crystal	symmetry	method	result
CrWN2	Pmm2	PET-OMAD-S (machine-learned potential)	G_Hill 124.3 GPa; Hill-averaged Young's modulus 332.4 GPa; Hill-averaged Poisson ratio 0.338; polycrystalline longitudinal sound velocity 6.469 km/s; S-wave velocity of the polycrystalline material 3.204 km/s; elastic Debye temperature θ_D 513.8 K
Ga4SnSb2S	I-42m	PET-OMAD-S (machine-learned potential)	G_Hill 26.06 GPa; Hill-averaged Young's modulus 66.18 GPa; elastic stiffness constant C11 72.28 GPa; elastic stiffness constant C12 37.68 GPa; elastic stiffness constant C13 35.73 GPa; elastic stiffness constant C33 68.88 GPa
Cu3GeN	Pm-3m	PET-MAD-S 1.6 (machine-learned potential)	G_Hill 19.60 GPa; Hill-averaged Young's modulus 55.92 GPa; elastic stiffness constant C11 175.9 GPa; elastic stiffness constant C12 101.7 GPa; elastic stiffness constant C44 12.41 GPa; Hill-averaged Poisson ratio 0.426
Sr2MgTe3	P-3m1	PET-OMat-S (machine-learned potential)	G_Hill 19.66 GPa; Hill-averaged Young's modulus 49.91 GPa; elastic stiffness constant C11 57.93 GPa; elastic stiffness constant C12 24.58 GPa; elastic stiffness constant C13 24.40 GPa; elastic stiffness constant C33 62.30 GPa